Computed values

Ac$_3$CmSb$_4$ (I4/mmm)
functional: r²SCAN
formation energy per atom: -1.41 eV/atom

KCrCl$_3$ (Pnma)
functional: PBE
formation energy per atom: -1.41 eV/atom
measured: KCrCl3 (phase not stated): formation enthalpy = -203.7 kcal/mol, or -1.767 eV/atom

ZrMoI$_7$ (Cm)
functional: r²SCAN+rVV10
formation energy per atom: -0.72 eV/atom

CoFe$_4$GeO$_8$ (Imm2)
functional: r²SCAN+U
formation energy per atom: -1.60 eV/atom

CoWCl$_7$ (P4$_2$/mmc)
functional: r²SCAN+rVV10
formation energy per atom: -1.04 eV/atom

CaCdMn$_2$O$_6$ (Pmn2$_1$)
functional: r²SCAN
formation energy per atom: -2.15 eV/atom

Y$_2$NiGe$_2$ (C2/m)
functional: r²SCAN
formation energy per atom: -0.89 eV/atom

MnNbWO6 (P42nm)
functional: r²SCAN+U
formation energy per atom: -2.48 eV/atom

Be2PtS3 (P-4m2)
functional: r²SCAN
formation energy per atom: -0.98 eV/atom

(H$_3$O)Cl·H$_2$O (P1)
functional: optB86b-vdW
formation energy per atom: -0.96 eV/atom

Sc4Os3Ga5 (Amm2)
functional: r²SCAN
formation energy per atom: -0.59 eV/atom

TaCsTe3 (P6_3/mmc)
functional: PBE
formation energy per atom: -0.61 eV/atom